Computed values

Within r2SCAN with spin-orbit coupling, CaCdInOHS3 (space group R-3m, rhombohedral) is found to have a relative weight of the Rashba component in the r2SCAN conduction-band-edge spin texture of 0.00 % and a ΔE_valley (VBM, r2SCAN) of 0.000 meV.